Calculated properties

crystal  system  functional  remark  valence band maximum below the vacuum level [eV]
In2S3  sheet  r²SCAN+rVV10  -  7.25
Mo4S3O5  atomically thin sheet  PBE  doubtful  5.46
GeBiSbSe4  atomically thin sheet  PBE  doubtful  5.51
ordered SnS1.5Se0.5  atomically thin sheet, +6% uniaxial strain along the shortest lattice vector  LDA  -  6.74
WSeS  atomically thin sheet  PBE  doubtful  5.22
PbBi2Te4  sheet  r2SCAN  -  5.56
BiTeCl  sheet, +1.6% uniaxial strain along a shortest lattice vector, other dimensions held  PBE  doubtful  5.87
WMoTe4  sheet  optB88-vdW  -  4.90
WS2  sheet  PBEsol  -  5.70
PbSn3O4  atomically thin sheet, +1.2% uniaxial strain along the shortest lattice vector  LDA  doubtful  4.88
AlSe  atomically thin sheet, +0.75% uniaxial strain along the shortest lattice vector  PBEsol  -  5.14
ordered In0.75Ga0.25Se0.75S0.25  atomically thin sheet, +1.5% in-plane biaxial strain  r2SCAN  -  6.19
MnTiCl6  atomically thin sheet, +1.2% in-plane biaxial strain  PBE+D2  -  6.30
CoCl2  atomically thin sheet, uniaxial strain εyy = +2%, y in-plane and ⊥ shortest lattice vector  r2SCAN  -  7.01
Sb2Se3  atomically thin sheet, -1% in-plane biaxial strain  MS2  -  5.28
ZnO  atomically thin sheet, +0.75% in-plane biaxial strain  r2SCAN  -  4.35
Mo2SeTe3  sheet, +0.5% uniaxial strain along a shortest lattice vector  WC  doubtful  5.13
BiTeI  atomically thin sheet, -0.75% in-plane biaxial strain  LDA  doubtful  5.66
Bi2As4Se6Te3  sheet  PBE0@PBE  -  6.16
ordered AlTe0.25Se0.5S0.25  atomically thin sheet  HSE06@PBE  doubtful  5.88
ZrSeS  atomically thin sheet  r2SCAN  -  6.29
ZrMo2O8  atomically thin sheet  r2SCAN  -  9.21
In5GaTe2Se4  atomically thin sheet, +3% in-plane biaxial strain  PBE  doubtful  5.73
ordered Sn3Mg0.5Zn0.5O4  atomically thin sheet, +1% in-plane biaxial strain  PBEsol  doubtful  4.86
InSbSTe2  atomically thin sheet, lattice fixed to that of BiSbSTe2  PBE  doubtful  5.89
PtPdSe2S2  atomically thin sheet  PBE  -  5.44
Sn2ZrS6  atomically thin sheet, lattice fixed to that of Sn2GeS6  HSE06  -  7.32
ordered W0.5Mo0.5S2  atomically thin sheet  TPSS  -  5.85
Ta2MoS5Se  atomically thin sheet  WC  doubtful  5.91
ZrTe2I2  atomically thin sheet  r²SCAN+SOC  -  5.42
GeSb2Te4  atomically thin sheet  PW91  -  4.87
ordered W0.5Mo0.5Se1.5Te0.5  atomically thin sheet, uniaxial strain εyy = -0.75%, y in-plane and ⊥ shortest lattice vector  HSE06@PBE  doubtful  5.40